- polar o-ZrO2 with 12.5% of the cations replaced by Sc and 3.12% of the O sites left vacant as compensation, (001)-oriented film at +2% epitaxial strain, biaxial, one Zr28Sc4O62 special quasirandom structure, uniform switching through the t-phase: LDA (remark: not checked against measurements; the polar phase is strongly distorted; the tetragonal structure is distorted) energy difference between the reversed and initial states at fixed dopant positions 4.3 meV per formula unit, half the switched polarization along c 38.6 μC cm⁻²
- polar orthorhombic (Pca21) HfO2 with Sc on 6.25% of the cation sites and W on 3.12% of the cation sites, stress-free, one quasi-random Hf29Sc2WO64 cell, uniform polarization reversal with the polar and spacer layers swapping roles: PBEsol (remark: not checked against measurements) energy difference between the reversed and initial states at fixed dopant positions 1.3 meV per formula unit, half the switched polarization along c 54.1 μC cm⁻²
- polar o-HfO2 co-doped on the cation sublattice with Y (6.25%) and V (6.25%), zero external stress, one special quasi-random Hf28Y2V2O64 cell, domain-wall-free switching with interchange of the spacer and polar layers: r2SCAN (remark: not checked against measurements) energy difference between the reversed and initial states at fixed dopant positions -0.6 meV per formula unit, half the switched polarization along c 41.3 μC cm⁻²
- polar orthorhombic HfO2 with Ce substituting for 6.25% of the cations, (001)-oriented film at +3% epitaxial strain, biaxial, one Hf30Ce2O64 special quasirandom structure, uniform switching through the t-phase: LDA (remark: not checked against measurements; the tetragonal structure is no minimum here, so the path may pass by others) energy difference between the reversed and initial states at fixed dopant positions 3.1 meV per formula unit, half the switched polarization along c 44.5 μC cm⁻²
- polar orthorhombic (Pca21) Hf0.5Zr0.5O2 with Mg on 3.12% of the cation sites and compensating vacancies on 1.56% of the O sites, (001) film at +1% biaxial strain, one quasi-random Zr16Hf15MgO63 cell, uniform polarization reversal through the tetragonal structure: LDA (remark: not checked against measurements) energy difference between the reversed and initial states at fixed dopant positions 9.1 meV per formula unit, half the switched polarization along c 49.6 μC cm⁻²